Simulation summary

- NiNa3O3 in P-1, No. 2, temperature: 300: HSE06 (remark: without scattering by spins) lattice thermal conductivity along the most conductive direction at 300 K from the Boltzmann transport equation with HSE06 2.84 W/m-K, mean phonon thermal conductivity κph at 300 K for isotopically pure material (Boltzmann transport, HSE06) 2.55 W/m-K, κ_lat (a axis, 300 K, HSE06 BTE) 2.28 W/m-K, κph,b (300 K, HSE06 BTE) 2.78 W/m-K, κL,c (300 K, BTE, HSE06) 2.54 W/m-K
- Ca3SbBO3 in P63/mmc, No. 194, temperature: 300: HSE06 lattice thermal conductivity along the most conductive direction at 300 K from the Boltzmann transport equation with HSE06 2.47 W/m-K, mean phonon thermal conductivity κph at 300 K for isotopically pure material (Boltzmann transport, HSE06) 2.26 W/m-K, fractional four-phonon scattering rate Γ4/Γ_tot of heat-carrying phonons at 300 K from the HSE06 Boltzmann transport equation (BTE) 15.9 %, phonon mean free path at which the normalized cumulative κL reaches 0.5 (BTE with HSE06, T = 300 K) 18.0 nm, κ_lat (a axis, 300 K, HSE06 BTE) 2.11 W/m-K, κph,b (300 K, HSE06 BTE) 2.11 W/m-K